Simulation summary

Calculations on a surface O atom (bonded to H and 2 Hf; donating an H bond to O; 0.4 Å below the adsorbate-free surface's top heavy atom) beside reacted hexafluorobutadiene (split into C4F5 (on O) and F (on Hf)) on monoclinic HfO2(001) after amination, with bridge-bonded NH2 at 3.8 nm⁻² and bridge-bonded OH at 3.8 nm⁻² (coverage 0.95 per nm²) with HSE06 ΔSCF on r2SCAN+rVV10 geometries (remark: its lab check passed, but had no case like this; the surface is metastable, as it has a lower form; other products may be lower) yield an O 1s binding energy (referenced to the vacuum level of the adsorbate-free surface, calibrated to one measured line) of 536.01 eV and an O 1s BE shift from the substrate signal of 1.32 eV.